Simulation summary

CsRb2YCl6 (P21/c) by r2SCAN+rVV10 → energy offset between the first and second valence bands 0.00 eV
Fr2Na3Br5 (C2/m) by r2SCAN+rVV10 → energy offset between the first and second valence bands 0.05 eV
stannite-type Cu2HgSiTe4 by r2SCAN+rVV10 → energy offset between the first and second valence bands 0.00 eV
K5PdO2I (P4/mmm) by r2SCAN+rVV10 → energy offset between the first and second valence bands 0.00 eV
Li2Mg2(SO4)3 (Pbcn) by r2SCAN meta-GGA → energy offset between the first and second valence bands 0.00 eV
KTlCaCl6 (P-31c) by r2SCAN+rVV10 → energy offset between the first and second valence bands 0.00 eV
KZrF5 (P-1) by r2SCAN meta-GGA → energy offset between the first and second valence bands 0.00 eV
Ca2MgSbAs (Cmc2_1) by r2SCAN+rVV10 → energy offset between the first and second valence bands 0.01 eV
Tb3DyN4 (Pm-3m) by r2SCAN meta-GGA → energy offset between the first and second valence bands 0.00 eV
SbF3 (Pnma) by r2SCAN+rVV10 → energy offset between the first and second valence bands 0.00 eV
Ca2ZnAs2 (Cmc2_1) by r2SCAN meta-GGA → energy offset between the first and second valence bands 0.00 eV
K3Ta3O6(BO3)2 (P-62m) by r2SCAN meta-GGA → energy offset between the first and second valence bands 0.00 eV
ordered InAs0.25P0.75 (P-43m) by r2SCAN+rVV10 → energy offset between the first and second valence bands 0.00 eV
zinc-blende GaAs by r2SCAN meta-GGA → energy offset between the first and second valence bands 0.00 eV
PbHg2TeO6 (R-3) by r2SCAN meta-GGA → energy offset between the first and second valence bands 0.80 eV
BaSrP2O7 (Pnma) by r2SCAN meta-GGA → energy offset between the first and second valence bands 0.00 eV
CsThTe2Br (P2_1/m) by r2SCAN+rVV10 → energy offset between the first and second valence bands 0.19 eV
AgIBr (P-1) by r2SCAN+rVV10 → energy offset between the first and second valence bands 0.36 eV
Cd2PaNpO8 (Cmmm) by r2SCAN meta-GGA → energy offset between the first and second valence bands 0.15 eV
CuInZrSe3 (Cmcm) by r2SCAN meta-GGA → energy offset between the first and second valence bands 0.04 eV
Bi2CdO6 (P321) by r2SCAN meta-GGA → energy offset between the first and second valence bands 0.00 eV
K2LiReO4 (I-4) by r2SCAN meta-GGA → energy offset between the first and second valence bands 2.34 eV
C14H14N2O (P-1) by r2SCAN+rVV10 → energy offset between the first and second valence bands 0.51 eV
C13H13OP (Pc) by r2SCAN+rVV10 → energy offset between the first and second valence bands 0.00 eV
Cs2BaSnO4 (I-4) by r2SCAN+rVV10 → energy offset between the first and second valence bands 0.00 eV
CsNaTiF6 (Pbcm) by r2SCAN meta-GGA → energy offset between the first and second valence bands 0.00 eV
CaHfO3 (R-3c) by r2SCAN meta-GGA → energy offset between the first and second valence bands 0.22 eV
C12H17N4O6P (Pmn2_1) by r2SCAN+rVV10 → energy offset between the first and second valence bands 0.00 eV
AgPS3 (C2/m) by r2SCAN meta-GGA → energy offset between the first and second valence bands 0.07 eV
Li4Sc3InS8 (R-3m) by r2SCAN meta-GGA → energy offset between the first and second valence bands 0.00 eV
SrCa3Br8 (R-3m) by r2SCAN+rVV10 → energy offset between the first and second valence bands 0.35 eV
Na2ThGeS4 (P2/m) by r2SCAN meta-GGA → energy offset between the first and second valence bands 1.01 eV